Task: estimate the HSE result for Sb₂Zn (#98) (on the lattice of CdSb2).
Answer: density of states within about 0.2 eV of the Fermi level 0.119 states/eV per atom

Task: estimate the r²SCAN result for P₂ScTi (#166).
Answer: density of states within about 0.2 eV of the Fermi level 0.512 states/eV per atom and mean Fermi velocity 4.386 10⁵ m/s

Q: What does HISS give for GeMoTi (#25) (on the lattice of TiNbGe)?
A: The density of states within about 0.2 eV of the Fermi level is 0.360 states/eV per atom.

Task: estimate the DFT-LDA result for ReTi₂ (#164).
Answer: density of states within about 0.2 eV of the Fermi level 1.045 states/eV per atom and mean Fermi velocity 3.049 10⁵ m/s

Task: estimate the HSE result for Mg2GaSn (I4/mmm) (on the lattice of Mg2AlSn).
Answer: density of states within about 0.2 eV of the Fermi level 0.377 states/eV per atom and mean Fermi velocity 14.05 10⁵ m/s

Q: What does r²SCAN give for TiPt4Al (Cmmm) (+1% biaxial strain in the (001) plane)?
A: The density of states within about 0.2 eV of the Fermi level is 0.406 states/eV per atom, the energy relative to the unstrained cell is 1.728 meV/atom and the mean in-plane stress, positive in tension is 1.727 GPa.

Task: estimate the vdW-DF-cx result for GaAl3NAs3 (R3m).
Answer: density of states within about 0.2 eV of the Fermi level 0.070 states/eV per atom

Task: estimate the DFT-LDA result for FeLu₃Sb (#221).
Answer: density of states within about 0.2 eV of the Fermi level 0.948 states/eV per atom